Q: What does DFT (r2SCAN) give for Mn on the Pt site (Mn_Pt) in Cu1 Pd1 Pt1 Sn1 (space group I-4m2) (site fraction 1/8)?
A: The a is 4.065 Å, the length of lattice vector c is 7.478 Å, the ⟨d⟩ from the doped site to its 12 NNs is 2.784 Å and the volumetric strain based on volume per atom is 0.191 %.

Task: estimate the PET-MAD-S 1.6 (machine-learned potential) result for Ge1 Y1 Zr1 (space group P4/nmm) (remark: without LO-TO splitting).
Answer: highest Γ-point phonon frequency 237 cm⁻¹